Simulation summary

| compound | symmetry | system | method | volume [Å³ per atom] |
|---|---|---|---|---|
| SrCr2UO6 | Pmn21, no. 31 | - | r²SCAN | 11.5 |
| Tl2La2Ti3O10 | C2/m | - | r²SCAN | 13.9 |
| Cu2Cr3SbS8 | R-3m, no. 166 | - | r²SCAN | 18.0 |
| CaBiF6 | R-3, no. 148 | - | r²SCAN | 17.7 |
| BiW3O9 | Cmcm, no. 63 | - | r²SCAN | 14.0 |
| MoBP | P63/mmc, no. 194 | - | r²SCAN | 11.3 |
| KNb2O3N | Pm, no. 6 | no spin | r2SCAN+rVV10 | 15.3 |
| CdCr2O7 | R-3c, no. 167 | - | r2SCAN+U | 18.0 |